formula, case, functional, remark, core-level Ge 2p binding-energy shift (relative to the mean line inside the Si0.75Ge0.25 without the defect) [eV]
SiO2/strained-Si0.75Ge0.25(001) (in-plane lattice constant of Si), Ge atom (bonded to 3 Si at 2.39 to 2.47 Å; 2.1 Å from the defect's centre; 7.4 Å into the Si0.75Ge0.25 from the interface) at a Ge vacancy (charge -1; spin moment 1 μB; 6.3 Å into the Si0.75Ge0.25 from the interface) in a stack, PBEsol ΔSCF on HSE06 geometries, atoms' shifts narrowly missed their lab check; one small model of the interface; the alloy is an ordered stand-in; the mean of any spin-split line, -0.75